Computed values

According to r2SCAN+rVV10, a Na(110)/CaCN2(01-12) stack (remark: this method failed a lab check: work of separation) has an interfacial work of separation of 0.326 J m-2.
According to r2SCAN+rVV10, an Ag(110)/ZnGeAs2(110) stack has a shortest film–substrate distance of 2.58 Å and an interface dipole Δ of -0.598 eV.
At the r2SCAN+rVV10 level, P63/mmc NbSe2(0001) on Pnnm RuSb2(110) shows a shortest film–substrate distance of 2.71 Å and an interface dipole Δ of 1.37 eV.
According to derived from HSE06 and from an estimate of the branch point (r2SCAN), orthorhombic ZnGeN2 [Pna21] has a shifted BPE referenced to the top of the valence band of 2.394 eV.
According to r2SCAN+rVV10, Fd-3m SrPd2(111) on P63/mmc MoS2(0001) (remark: this method failed a lab check: work of separation) has an interfacial work of separation of 1.25 J m-2.
At the r2SCAN+rVV10 with HSE06 band edges level, an YVO4(110)/SrS(100) stack shows a valence-band edge of YVO4 above that of SrS of -3.22 eV and a conduction-band edge of YVO4 above that of SrS of -2.18 eV.
At the r2SCAN+rVV10 level, a SrO(100)/SrBi2Ta2O9(100) stack shows a shortest film–substrate distance of 2.13 Å and an interface dipole Δ of -3.54 eV.
At the r2SCAN+rVV10 with HSE06 band edges level, a MgPd(110)/rhombohedral MoS2(0001) Schottky contact (remark: this method failed a lab check: a barrier's change between two metals on one substrate) shows a Schottky barrier height for electrons of 0.493 eV and a Schottky barrier height for holes of 0.918 eV.
According to r2SCAN+rVV10 with HSE06 band edges, MoSeTe on In2Se3-tet has a conduction-band edge of MoSeTe above that of In2Se3-tet of 0.559 eV.
According to r2SCAN+rVV10, I-42d ZnSnAs2(100) on P63/mmc CuAlO2(10-10) has an interfacial work of separation of 0.667 J m-2, a shortest film–substrate distance of 2.18 Å and an interface dipole Δ of 0.308 eV.
According to r2SCAN, Cu with Br in solid solution (450 K) has a free energy of grain boundary segregation of -1.16 eV, a ΔE_seg (deepest site) of -1.35 eV and a solute-induced volume change ΔV per solute atom of 11.8 Å³.
At the r2SCAN+rVV10 level, the W2C(101)/Mo(110) interface shows an interfacial work of separation of 4.81 J m-2, a W_adh (upper limit 2 × metal surface energy) of 4.81 J m-2, a Young's contact angle of 64.7 ° and an interfacial distance of 1.57 Å.